PBEsol+SOC gives Ba₅Al₅Pb (P6̄m2, #187) a plasma energy ħω_p along a of 2.1 eV and a plasma energy along the c axis of 2.3 eV.
DFT (r2SCAN) gives Pd₂CuZn₃ (P4/mmm, #123) a free-carrier plasma frequency of 7.2 eV, a vF,rms of 1.04 ×10⁶ m/s, an electron–phonon coupling-weighted log-average phonon energy ħω_log of 12 meV, a root-mean-square phonon energy ħω_2 weighted by electron–phonon coupling of 15 meV, an Eliashberg function moment 2∫ω α²F(ω) dω of 60 meV² and a phonon energy at which the cumulative electron-phonon coupling λ(ω) reaches half its total of 13 meV.
DFT (r2SCAN) gives YPdGa (Pnma) a free-carrier plasma frequency of 3.8 eV, a vF,rms of 0.45 ×10⁶ m/s, an electron–phonon coupling-weighted log-average phonon energy ħω_log of 11 meV, a root-mean-square phonon energy ħω_2 weighted by electron–phonon coupling of 13 meV, an Eliashberg function moment 2∫ω α²F(ω) dω of 90 meV² and a phonon energy at which the cumulative electron-phonon coupling λ(ω) reaches half its total of 11 meV.
PBEsol+SOC gives CaCoIrSi₂ (I4̄m2, #119) a plasma energy ħω_p along a of 3.8 eV and a plasma energy along the c axis of 4.8 eV.
DFT (r2SCAN) predicts that YMgIn (P-62m) has a free-carrier plasma frequency of 1.7 eV, a vF,rms of 0.47 ×10⁶ m/s, an electron–phonon coupling-weighted log-average phonon energy ħω_log of 14 meV, a root-mean-square phonon energy ħω_2 weighted by electron–phonon coupling of 16 meV, an Eliashberg function moment 2∫ω α²F(ω) dω of 22 meV² and a phonon energy at which the cumulative electron-phonon coupling λ(ω) reaches half its total of 16 meV.
DFT (r2SCAN) gives Zr6RuSb2 (P-62m) a free-carrier plasma frequency of 3.0 eV, a vF,rms of 0.28 ×10⁶ m/s, an electron–phonon coupling-weighted log-average phonon energy ħω_log of 12 meV, a root-mean-square phonon energy ħω_2 weighted by electron–phonon coupling of 14 meV, an Eliashberg function moment 2∫ω α²F(ω) dω of 180 meV² and a phonon energy at which the cumulative electron-phonon coupling λ(ω) reaches half its total of 11 meV.
DFT (r2SCAN) predicts that Sc₂Ir₅P₂ (P4/mmm, #123) has a plasma energy ħω_p along a of 3.6 eV and a plasma energy along the c axis of 2.9 eV.
PBEsol+SOC predicts that CaBe2Ge2-type LaIr₂Si₂ has a plasma energy ħω_p along a of 4.3 eV and a plasma energy along the c axis of 1.7 eV.